F11S8Sm9 (Imm2)
functional: DFT (r2SCAN)
remark: 4f levels left out
computed Eg^dir: 1.70 eV

SiC: 4H-SiC with 2 C added, structure 3cbb56
functional: our DFT code (PBEsol)
relative energy (starting structure = 0): -4.97 eV

CsCuH2O2 (110) surface (P21/c)
functional: r²SCAN+rVV10
surface formation energy: 0.28 J m⁻²

AuHf (110) surface (P4/nmm)
functional: DFT (PBE)
surface formation energy: 1.45 J m⁻²

P3Rh4Te5 (Pm)
functional: DFT (r2SCAN)
mean atomic volume: 20.4 Å3/atom

cadmium orthosilicate (Fd-3m)
functional: DFT (r2SCAN)
magnetic moment per atom: 0.00 Bohr magnetons per atom

BrGdS (R-3m)
functional: r²SCAN+rVV10
mean atomic volume: 28.5 Å3/atom

PtRhSb (Pnma)
functional: DFT (PBEsol)
magnetic moment per atom: 0.00 Bohr magnetons per atom

+0.27%-strained GaAs with Ge doping of 1.1×10¹⁵ cm⁻³
functional: VASP (r²SCAN)
Eb: 28.6 meV
root-mean-square radius √⟨r²⟩: 3.51 nm
temperature of free-carrier freeze-out: 60.8 K

Rh2In2Sn (P-3m1), (0001) surface
functional: RPBE
remark: on (0001), nearest to Rh
final-state energy EFS for CH4 dissociation (adjacent fragments, RPBE): 1.63 eV

CuSe2Y (P3m1), neutral V_Se, Se-rich
functional: DFT (r2SCAN)
formation energy E_f: 3.45 eV

niobium oxide dichloride (C2)
functional: r²SCAN+rVV10
mean atomic volume: 20.1 Å3/atom